* GaAl3PBi3 (space group Cm): PET-OMat-S (machine-learned potential) cell volume per atom 29.9 Å^3/atom
* HfNb5 (space group C2/m, monoclinic): PBEsol K0 165 GPa